DFT results

ωB97X-D3(BJ) gives gaseous Cu(nacnac)(NH3)⁻ (doublet, in loosely held pieces, anion of: ammine(N,N'-dimethyl-2,4-pentanediiminato)copper) (remark: the ion is at best metastable) a zero-point energy EZP of 6.230 eV.
ωB97X-D3(BJ) gives gaseous NbMe3⁻ (quartet, anion of: trimethylniobium) a zero-point energy EZP of 2.731 eV.
ωB97X-D3(BJ) predicts that gaseous YH2(NH2)⁺ (doublet, rearranged, cation of: amidodihydridoyttrium) has a zero-point energy EZP of 1.148 eV, an ω_min (harmonic) of 76 cm^-1 and a highest vibrational frequency in the harmonic approximation of 3550 cm^-1.
ωB97X-D3(BJ) gives gaseous IrClBr3⁺ (singlet, cation of: tribromochloroiridium) a zero-point energy EZP of 0.106 eV, an ω_min (harmonic) of 50 cm^-1 and a highest vibrational frequency in the harmonic approximation of 461 cm^-1.
ωB97X-D3(BJ) predicts that gaseous PtOCl⁺ (triplet, cation of: chlorooxoplatinum) has a zero-point energy EZP of 0.093 eV.
ωB97X-D3(BJ) predicts that gaseous Fe(C2H4)(CO)4⁻ (doublet, in loosely held pieces, anion of: tetracarbonyl(ethylene)iron) has a zero-point energy EZP of 2.305 eV.
ωB97X-D3(BJ) predicts that gaseous NiO(OH)⁻ (triplet, anion of: hydroxooxonickel) has a zero-point energy EZP of 0.389 eV.
ωB97X-D3(BJ) predicts that gaseous InMeCl⁻ (singlet, anion of: chloro(methyl)indium) has a zero-point energy EZP of 0.934 eV, an ω_min (harmonic) of 70 cm^-1 and a highest vibrational frequency in the harmonic approximation of 3092 cm^-1.
ωB97X-D3(BJ) gives gaseous Rh(acac)(cod)⁺ (doublet, cation of: (acetylacetonato)(1,5-cyclooctadiene)rhodium) a zero-point energy EZP of 8.170 eV.
ωB97X-D3(BJ) gives gaseous Ru(acac)(cod) (name: (acetylacetonato)(1,5-cyclooctadiene)ruthenium) a zero-point energy EZP of 8.127 eV.
ωB97X-D3(BJ) gives gaseous RuBr(CO)3 (name: bromotricarbonylruthenium) a zero-point energy EZP of 0.706 eV, an ω_min (harmonic) of 47 cm^-1 and a highest vibrational frequency in the harmonic approximation of 2255 cm^-1.
ωB97X-D3(BJ) gives gaseous W(CO)4(N2)⁻ (doublet, anion of: tetracarbonyl(dinitrogen)tungsten) a zero-point energy EZP of 1.100 eV.
ωB97X-D3(BJ) gives gaseous BaCl⁻ (singlet, anion of: barium monochloride) a zero-point energy EZP of 0.016 eV and a harmonic frequency ωe of 261 cm^-1.
ωB97X-D3(BJ) predicts that gaseous YMe3⁻ (doublet, anion of: trimethylyttrium) has a zero-point energy EZP of 2.675 eV.
ωB97X-D3(BJ) predicts that gaseous SiMe3(NCO)⁻ (doublet, anion of: (isocyanato)trimethylsilane) (remark: the ion is at best metastable) has a zero-point energy EZP of 3.323 eV.
ωB97X-D3(BJ) predicts that gaseous ZnClI⁻ (doublet, anion of: chloroiodozinc) has a zero-point energy EZP of 0.034 eV.
ωB97X-D3(BJ) gives gaseous SnH2(PMe3) (name: dihydrido(trimethylphosphine)tin) a zero-point energy EZP of 3.462 eV.
ωB97X-D3(BJ) predicts that gaseous c-C4HF7 (name: heptafluorocyclobutane) has a zero-point energy EZP of 1.534 eV.
ωB97X-D3(BJ) gives gaseous TiMeF2⁺ (singlet, cation of: difluoro(methyl)titanium) a zero-point energy EZP of 1.067 eV, an ω_min (harmonic) of 95 cm^-1 and a highest vibrational frequency in the harmonic approximation of 3141 cm^-1.
ωB97X-D3(BJ) predicts that gaseous CF3NO (name: trifluoronitrosomethane) has a zero-point energy EZP of 0.583 eV, an ω_min (harmonic) of 80 cm^-1 and a highest vibrational frequency in the harmonic approximation of 1774 cm^-1.
ωB97X-D3(BJ) gives gaseous SiH3(NEt2)⁺ (doublet, cation of: (diethylamino)silane) a zero-point energy EZP of 4.493 eV.
ωB97X-D3(BJ) predicts that gaseous HfH(iPr)3⁺ (doublet, rearranged, cation of: hydridotriisopropylhafnium) has a zero-point energy EZP of 7.706 eV.
ωB97X-D3(BJ) predicts that gaseous RuBr2(CO)3⁻ (doublet, anion of: dibromotricarbonylruthenium) has a zero-point energy EZP of 0.714 eV.
ωB97X-D3(BJ) predicts that gaseous GaO⁺ (triplet, cation of: gallium monoxide) has a zero-point energy EZP of 0.029 eV and a harmonic frequency ωe of 463 cm^-1.